{"formula": "Ni2Al3", "sg": "P-3m1", "case": "interstitial H, most stable site, H next to 1 Ni and 1 Al, H taken from H2 gas", "xc": "RPBE on rescaled r²SCAN geometries", "remark": "not checked against measurements", "dissolution energy neglecting zero-point vibrations [eV]": 0.50, "solution energy including r2SCAN zero-point energy [eV]": 0.57}
{"formula": "cobalt", "sg": "P6₃/mmc, #194", "case": "interstitial N atom, ferromagnetic, lowest-energy site, N coordinated by 6 Co, referenced to NH₃ with H₂ released", "xc": "PBEsol on rescaled RPBE geometries", "remark": "the same calculation in RPBE missed its lab check on heats of solution", "dissolution energy neglecting zero-point vibrations [eV]": 1.33, "energy of solution E_sol corrected for zero-point vibrations using RPBE frequencies [eV]": 0.93}
{"formula": "amorphous W₂C with one added Al atom", "case": "relaxed from the largest voids, site-averaged", "xc": "RPBE on r²SCAN geometries", "remark": "not checked against measurements; a learned potential made the glass; the glass settled further at some sites", "solution energy with respect to elemental bulk Al [eV]": 0.35}
{"formula": "an extra Ir atom in amorphous Ni50Zr50", "case": "relaxed from the largest voids, mean over sites", "xc": "RPBE on r²SCAN geometries", "remark": "not checked against measurements; a learned potential made the glass", "solution energy with respect to elemental bulk Ir [eV]": -1.10, "transition-state solution energy for the easiest hop, relative to bulk iridium [eV]": -0.26}
{"formula": "ruthenium aluminide", "sg": "Pm3̄m, #221", "case": "Ge on the Ru site, chemical-potential range limited by precipitation of the pure elements or by vacancies forming spontaneously, without other compounds as competing phases", "xc": "r2SCAN meta-GGA", "remark": "not checked against measurements", "E_sol(Ge), Ru-rich, μ_Ge = E_bulk(Ge) [eV]": 0.87, "E_sol(Ge), Al-rich, μ_Ge = E_bulk(Ge) [eV]": -0.56}
{"formula": "an extra Mo atom in amorphous SiBCN with 8% H", "case": "charge +2, Fermi level at mid-gap, mean over cells' lowest sites", "xc": "r²SCAN+rVV10 on r²SCAN geometries", "remark": "not checked against measurements; the glass is a bond-switching model; charge or spin leaves the guest in some cells; the guest binds to a flaw of the glass in some cells; the glass settled further in some cells", "solution energy with respect to elemental bulk Mo [eV]": 2.13, "insertion energy relative to an isolated Mo atom [eV]": -3.86}
{"formula": "amorphous InGaZnO4", "case": "one He atom, at one cell's lowest site, centred 1.87 Å from the nearest atom of the undisturbed glass, closest contact He to O 2.38 Å", "xc": "r²SCAN on r²SCAN+rVV10 geometries", "remark": "not checked against measurements; a learned potential made the glass; bonds of the glass change", "solution energy E_sol (gas-phase reference, negative = bound) [eV]": 0.48}
{"formula": "ruthenium", "sg": "P6₃/mmc, #194", "case": "interstitial Br atom, most stable position, Br coordination: 4 Ru, Br source: Br₂(g)", "xc": "PBEsol on rescaled r²SCAN geometries", "remark": "not checked against measurements; the small cell strains the interstitial, raising its energy", "dissolution energy neglecting zero-point vibrations [eV]": 9.37, "solution energy including r2SCAN zero-point energy [eV]": 9.43}
{"formula": "amorphous Y₂Si₂O₇ with one added Cu atom", "case": "q = +1 e, Fermi level in mid-gap, arithmetic mean over the global-minimum sites of the cells", "xc": "PBEsol on r²SCAN geometries", "remark": "not checked against measurements; a learned potential made the glass; the glass settled further in some cells", "solution energy with respect to elemental bulk Cu [eV]": 1.29, "insertion energy relative to an isolated Cu atom [eV]": -2.78}
{"formula": "amorphous Zn₂SiO₄ with one added Ru atom", "case": "q = +4 e, Fermi level in mid-gap, arithmetic mean over the global-minimum sites of the cells", "xc": "DD-PBE0 on r²SCAN geometries", "remark": "not checked against measurements; a learned potential made the glass", "insertion energy relative to an isolated Ru atom [eV]": -3.32}
{"formula": "RuTi", "sg": "Pm3̄m, #221", "case": "Mo on the Ti site", "xc": "PBEsol on r²SCAN geometries", "remark": "not checked against measurements", "solution energy of Mo relative to bulk Mo and bulk Ti [eV]": 1.96}
{"formula": "nickel", "sg": "Fm3̄m, #225", "case": "interstitial F atom, FM order, global-minimum site, CN(F–Ni) = 4, F₂(g) reference", "xc": "RPBE", "remark": "not checked against measurements", "dissolution energy neglecting zero-point vibrations [eV]": 1.66, "ZPE-corrected solution energy [eV]": 1.71}
{"formula": "amorphous SiO₂ with one added Y atom", "case": "q = +1 e, Fermi level in mid-gap, arithmetic mean over the global-minimum sites of the cells", "xc": "DD-PBE0 on r²SCAN geometries", "remark": "not checked against measurements; a learned potential made the glass", "insertion energy relative to an isolated Y atom [eV]": -5.68}
{"formula": "extra Ga atom in porous organosilicate dielectric (SiCOH) with 2 CH3 : 3 Si", "case": "q = +2 e, Fermi level in mid-gap, arithmetic mean over the global-minimum sites of the cells", "xc": "r2SCAN meta-GGA", "remark": "not checked against measurements; the glass is a bond-switching model", "solution energy with respect to elemental bulk Ga [eV]": 5.14, "insertion energy relative to an isolated Ga atom [eV]": 2.31}
{"formula": "one Cd interstitial in FSG (SiOF) with 7% F", "case": "charge state 0, ground-state site in each structural model, averaged over models", "xc": "r²SCAN+rVV10 on r²SCAN geometries", "remark": "not checked against measurements; the glass is a bond-switching model", "solution energy with respect to elemental bulk Cd [eV]": 0.96, "insertion energy relative to an isolated Cd atom [eV]": -0.37}
{"formula": "amorphous SiO2", "case": "one NH3 molecule, at one cell's lowest site, centred 2.22 Å from the nearest atom of the undisturbed glass, closest contact N to Si 2.02 Å", "xc": "PBE0-D3(BJ) on r²SCAN+rVV10 geometries", "remark": "not checked against measurements; a learned potential made the glass", "solution energy E_sol (gas-phase reference, negative = bound) [eV]": -0.63}